DFT results

Compound  Space group  System  Theory  Remark  Result
non-crystalline HfO2 carrying 6.7 OH per nm² of surface  -  F atom (in C5HF6O2; bonded to C; one of 6 alike) of reacted hexafluoroacetylacetone (enol) (split into C5HF6O2 (on Hf) and H (on O)), adsorbed at an areal density of 0.84/nm²  r2SCAN ΔSCF on r2SCAN+rVV10 geometries  its lab check passed, but had no case like this; one small patch, and a learned potential made the glass; other products may be lower  F 1s BE (vs. E_vac of the adsorbate-free surface, one-point calibration to experiment) 692.73 eV
Cl⁻ + MoCl4(AsH3) dissociation channel of isolated MoCl5(AsH3)⁻  -  -  ωB97M-V//ωB97X-D3(BJ)  not checked against measurements; far from the other functionals  reaction energy for dissociation at 0 K 2.23 eV
missing oxygen atom in amorphous In-Ga-Zn oxide with In, Ga and Zn in the atomic ratio 4:2:3  -  -  HISS  a learned potential made the glass; not checked against measurements; leaves out sites that trap nothing; some of its traps are shallow in r2SCAN, and may ionise in a larger cell  standard deviation of the ε(+2/0) transition level across defect sites 0.43 eV; std. dev. of ε(+2/0) across sites, each charge state taken after any hop to lower energy 0.36 eV; standard deviation among sites of the +2/0 charge transition level, both charge states confined to one site 0.31 eV
freestanding (100)-oriented film of θ-phase Al2O3 (C2/m, 6 cation layers thick)  -  indexed on a 11.8 × 2.9 × 5.6 Å cell, 2×1 cell, with 2 × (O replaced by NH) on each face per 33 Å² cell  r2SCAN+rVV10  the same calculation in HSE06 missed its lab check; sensitive to the arrangement of H; the k-mesh can miss a band edge  depth of the bulk valence band maximum below the average of the two surface vacuum levels 5.81 eV
clean C54-TiSi2(001)  -  surface Si atom (bonded to 3 Si and 4 Ti, and to Al of the adsorbate; 0.6 Å below the adsorbate-free surface's top heavy atom) beside intact adsorbed AlMe3, adsorbed at an areal density of 0.64/nm²  RPBE ΔSCF on r2SCAN+rVV10 geometries  its lab check passed, but had no case like this; the thin slab distorts; the surface is metastable, as it has a lower form; a bond of the surface opens  Fermi-referenced Si 2p3/2 XPS binding energy calibrated to a single measured peak 99.08 eV; Si 2p3/2 CLS relative to the substrate component 0.00 eV
amorphous SiO2 with 4.1 OH per nm²  -  reaction O-H* + Hf(NMe2)4 → O-Hf(NMe2)3* + HNMe2 (Hf(NMe2)4 = tetrakis(dimethylamido)hafnium) at a full inhibitor layer of CF3COOH (bound by CF3COOH + OH* → C2O2F3* + H2O; 3.4 per nm²), 1.45 nm² cell  rev-vdW-DF2//r2SCAN+rVV10  not checked against measurements; from a constrained structure, not a true saddle; one patch of a glass that a learned potential made; the slab has a lower form  ΔE‡ relative to the separated reactants 0.35 eV; barrier height measured from the adsorbed state 0.72 eV
B2 Rh6 Sn5  P-62m, no. 189  r2SCAN lattice parameters and atomic positions  LAK + Boltzmann transport with a constant mean free path  not checked against measurements  three-axis average of the transverse orbital MR at a field-mean free path product of 100 T nm 3.6 %; three-axis average of the transverse orbital MR at a field-mean free path product of 1000 T nm 83 %; relative resistivity change from orbital motion in a longitudinal magnetic field, averaged over three axes at Bℓ = 100 T nm 1.9 %; relative resistivity change from orbital motion in a longitudinal magnetic field, averaged over three axes at Bℓ = 1000 T nm 20 %
one Mo atom on free-standing monolayer 1H-MoS2 with Re in place of one Mo  -  -  rev-vdW-DF2 on r2SCAN+rVV10 geometries  the same calculation in r2SCAN+rVV10 missed its lab check  saddle-point energy for permeation relative to the free atom -0.99 eV; energy at the top of the pass-through path measured from the adatom state on the pristine monolayer 0.72 eV